TASK predicts that interstitial H near the interface of amorphous Al2O3 on monolayer MoS2 (0.1 Å into the monolayer MoS2 from interface 2, bonded to 1 O at charge +1, bonded to 1 Al at charge -1) (remark: one site in one model; one charge is only metastable; includes a wider rearrangement of the stack; not converged with the cell's size; its depth differs with its charge; the same calculation in HSE06 missed its lab check) has a transition level above valence band of monolayer MoS2 (+1/0) of 4.02 eV.
r²SCAN+rVV10 predicts that an interstitial H atom close to the interface of amorphous SiO2 with single-layer MoS2 (7.7 Å into the amorphous SiO2 from interface 2, bonded to 1 O at charge +1, bonded to 1 Si at charge -1) (remark: one site in one model; the same calculation in HSE06 missed its lab check) has a transition level above valence band of monolayer MoS2 (+1/-1) of 1.72 eV.
TASK gives interstitial H near the interface of amorphous HfO2 on monolayer MoS2 (0.4 Å into the monolayer MoS2 from interface 2, bonded to 1 O at charge +1, bonded to 1 Hf at charge -1) (remark: one site in one model; a metastable level in HSE06; the same calculation in HSE06 missed its lab check) a transition level above valence band of monolayer MoS2 (0/-1) of 1.61 eV.